Calculated properties

We ran DFT-HSE06 on Cd$_{2}$MnO$_{3}$ [P6$_{3}$mc, hexagonal] (remark: not the ground state) and found that its density of states within about 0.4 eV of the Fermi energy is 0.037 states/eV per atom, its DOS spin polarization near E$_{F}$ is 96.58 % and its largest local spin magnetic moment μ$_{spin}$ is 4.282 Bohr magnetons. When Be$_{2}$CdMg$_{3}$Te$_{6}$ [Cm, monoclinic] is calculated with DFT-PBEsol, the V/N is 29.3 Å³/atom. When GeMoN$_{4}$Na$_{2}$ [I$\bar{4}$, tetragonal] is calculated with DFT-HSE06, the V/N is 14.2 Å³/atom. We ran DFT-PBEsol on K2PF5 [I4mm] and found that its electron effective mass is 1.10 m_e. We ran DFT-r2SCAN on Ca$_{2}$O$_{8}$SnTi$_{2}$ [C2/m, monoclinic] and found that its V/N is 12.9 Å³/atom. We ran DFT-PBEsol on BaLaO$_{5}$V$_{2}$ [P4/mmm, tetragonal] and found that its density of states within about 0.2 eV of the Fermi energy is 0.620 states/eV per atom, its DOS spin polarization near E$_{F}$ is 33.72 % and its largest local spin magnetic moment μ$_{spin}$ is 0.404 Bohr magnetons. When Mg3CaO4 [Pmmm] is calculated with DFT-PBEsol, the calculated minimum direct band gap is 4.007 eV. When La$_{6}$PSbSe$_{4}$ [C2/m, monoclinic] is calculated with PET-OMat-S (machine-learned potential), the B$_{0}$ is 63 GPa.